r²SCAN+rVV10 predicts that MoCl5 adsorbed on a full inhibitor layer of acetylacetone (enol) (bound by Hacac → C5H7O2* + ½ H2; 2.5 per nm²), less one molecule per cell, on bare Ru(0001) (1.57 nm² cell) has a shortest distance from the molecule's Cl to the surface's Ru of 2.41 Å, a height of the precursor's Mo relative to the undisturbed layer's topmost non-H atom of 0.8 Å and an adsorbate net charge from Bader analysis of -1.21 e.